Computed values

wurtzite-structure GaN containing 2.08 at.% lithium and 4.17 at.% titanium relative to total cations, cell and ions relaxed to zero stress, single Ga45Ti2LiN48 SQS cell by HSE (remark: this method missed its lab check) => theoretical E_gap (counting any defect levels) 2.89 eV
α-quartz SiO2 [P3221], hydrogen interstitial, charge -1, C1 symmetry, local vibrational mode: the 3rd highest of 3, in a phonon gap by PBEsol at r2SCAN's lattice (remark: its lab check passed, but had no case like this) => harmonic vibrational frequency 962 1/cm